r2SCAN+U predicts that W₃Mg₂O₈ in P6₃mc has a computed minimum direct energy gap of 2.80 eV and a computed band-gap energy (incl. SOC) of 2.67 eV. r2SCAN+U gives MnNiO₃ in Pnma a theoretical density of 5.88 g/cc and a signed distance to the hull of all other phases (positive above) of 166 meV/atom. r2SCAN predicts that InNb₂Ti₂ in R3̄m has a ΔHf of -0.07 eV per atom. HSE06 predicts that iridium diphosphide (IrP₂) in Pbca has a computed band gap Eg of 1.57 eV. In the lab, IrP2 (P21/c) shows an optical gap of 1.1 eV (300 K, direct).